CsTbHgSe3 (No. 63)
functional: r2SCAN+rVV10
minimum Hg–Se interatomic distance: 2.59 Å
minimum Tb–Se interatomic distance: 2.91 Å
minimum Cs–Se interatomic distance: 3.60 Å

Cs4PdP2Se8 (No. 14)
functional: r2SCAN+rVV10
minimum P–Se interatomic distance: 2.16 Å
minimum Pd–Se interatomic distance: 2.46 Å
minimum Cs–Pd interatomic distance: 3.51 Å
minimum Cs–Se interatomic distance: 3.59 Å

LaCoAg (No. 51)
functional: r²SCAN
Co–Co nearest-neighbor distance: 2.29 Å
minimum Co–Ag interatomic distance: 2.67 Å
minimum La–Co interatomic distance: 2.96 Å

La6RhZn5 (Immm)
functional: r²SCAN
minimum La–Rh interatomic distance: 3.07 Å
minimum La–Zn interatomic distance: 3.16 Å

Y2Ge2O7 (P-1)
functional: r²SCAN
minimum Ge–O interatomic distance: 1.72 Å
minimum Y–O interatomic distance: 2.22 Å

Ti4Ni3Zn2 (C2/m)
functional: r²SCAN
Ni–Ni nearest-neighbor distance: 2.47 Å
minimum Ti–Ni interatomic distance: 2.48 Å
minimum Ni–Zn interatomic distance: 2.49 Å

Mg2VNi3Bi3 (No. 9)
functional: r²SCAN
minimum V–Ni interatomic distance: 2.49 Å
minimum Ni–Bi interatomic distance: 2.59 Å
minimum Mg–Ni interatomic distance: 2.68 Å

VCr2Ru5 (No. 42)
functional: r²SCAN
minimum Cr–Ru interatomic distance: 2.59 Å
minimum V–Ru interatomic distance: 2.61 Å

LaMoO4Br (No. 7)
functional: r²SCAN
minimum Mo–O interatomic distance: 1.75 Å
minimum La–O interatomic distance: 2.46 Å
minimum La–Br interatomic distance: 3.16 Å

K2MgHgF6 (No. 225)
functional: r²SCAN
minimum Mg–F interatomic distance: 1.97 Å
minimum Hg–F interatomic distance: 2.27 Å
minimum K–F interatomic distance: 3.00 Å

La3TcO7 (No. 63)
functional: r²SCAN
minimum Tc–O interatomic distance: 1.95 Å
minimum La–O interatomic distance: 2.32 Å

TiRhIrAl (F-43m)
functional: r²SCAN
minimum Ir–Al interatomic distance: 2.64 Å
minimum Rh–Al interatomic distance: 2.64 Å
minimum Ti–Rh interatomic distance: 2.64 Å

Ti2PdN (No. 194)
functional: r²SCAN
minimum Ti–N interatomic distance: 2.08 Å
minimum Ti–Pd interatomic distance: 2.75 Å

Rb3SeF (No. 221)
functional: r2SCAN+rVV10
minimum Rb–F interatomic distance: 2.66 Å
minimum Rb–Se interatomic distance: 3.77 Å

MgIn3Sn3 (No. 148)
functional: r²SCAN
In–In nearest-neighbor distance: 3.22 Å
Sn–Sn nearest-neighbor distance: 3.22 Å
minimum Mg–Sn interatomic distance: 3.26 Å

Ni7Sn (No. 225)
functional: r²SCAN
Ni–Ni nearest-neighbor distance: 2.54 Å
minimum Ni–Sn interatomic distance: 2.54 Å

Sc6PtAu5 (No. 71)
functional: r²SCAN
minimum Sc–Pt interatomic distance: 2.86 Å
minimum Sc–Au interatomic distance: 2.89 Å

LaCu2Al10 (No. 69)
functional: r²SCAN
minimum Cu–Al interatomic distance: 2.57 Å
Al–Al nearest-neighbor distance: 2.58 Å
minimum La–Al interatomic distance: 3.26 Å

Zr5VSb2 (No. 140)
functional: r²SCAN
V–V nearest-neighbor distance: 2.79 Å
Zr–Zr nearest-neighbor distance: 2.79 Å
minimum Zr–V interatomic distance: 2.83 Å
minimum Zr–Sb interatomic distance: 2.92 Å

Mn2OF3 (No. 74)
functional: r2SCAN+U
minimum Mn–O interatomic distance: 1.90 Å
minimum Mn–F interatomic distance: 2.01 Å

Cs4KCuO2S (No. 123)
functional: r2SCAN+rVV10
minimum Cu–O interatomic distance: 1.78 Å
minimum K–O interatomic distance: 2.55 Å
minimum Cs–O interatomic distance: 2.94 Å
minimum Cs–S interatomic distance: 3.64 Å

CuMnCl5 (C2/c)
functional: r2SCAN+U+rVV10
minimum Cu–Cl interatomic distance: 2.24 Å
minimum Mn–Cl interatomic distance: 2.30 Å

Ti4Cr9 (R-3m)
functional: r²SCAN
Cr–Cr nearest-neighbor distance: 2.30 Å
minimum Ti–Cr interatomic distance: 2.71 Å

NaSrB12 (Fm-3m)
functional: r²SCAN
B–B nearest-neighbor distance: 1.67 Å
minimum Na–B interatomic distance: 3.06 Å
minimum Sr–B interatomic distance: 3.06 Å

CsAuTe3 (No. 15)
functional: r2SCAN+rVV10
minimum Au–Te interatomic distance: 2.61 Å
Te–Te nearest-neighbor distance: 2.82 Å
minimum Cs–Au interatomic distance: 3.55 Å

Sr5Zn2Sn5 (No. 12)
functional: r²SCAN
minimum Zn–Sn interatomic distance: 2.69 Å
Sn–Sn nearest-neighbor distance: 3.35 Å
minimum Sr–Sn interatomic distance: 3.38 Å
minimum Sr–Zn interatomic distance: 3.38 Å

ZrMn2GeC (No. 63)
functional: r²SCAN
minimum Mn–C interatomic distance: 1.86 Å
minimum Mn–Ge interatomic distance: 2.41 Å
minimum Zr–C interatomic distance: 2.47 Å

Mg5Zn24 (No. 217)
functional: r²SCAN
Zn–Zn nearest-neighbor distance: 2.49 Å
minimum Mg–Zn interatomic distance: 2.73 Å

C8H8CuN2O6 (No. 14)
functional: r2SCAN+rVV10
minimum H–O interatomic distance: 1.02 Å
minimum H–C interatomic distance: 1.09 Å
minimum N–C interatomic distance: 1.15 Å
minimum C–O interatomic distance: 1.25 Å
minimum Cu–O interatomic distance: 1.91 Å

RbKPb2Cl6 (No. 38)
functional: r2SCAN+rVV10
minimum Pb–Cl interatomic distance: 2.84 Å
minimum K–Cl interatomic distance: 3.25 Å
minimum Rb–Cl interatomic distance: 3.36 Å

MgP4 (P21/c)
functional: r²SCAN
P–P nearest-neighbor distance: 2.18 Å
minimum Mg–P interatomic distance: 2.62 Å

CuN2F2 (No. 12)
functional: r2SCAN+rVV10
N–N nearest-neighbor distance: 1.09 Å
minimum Cu–F interatomic distance: 1.92 Å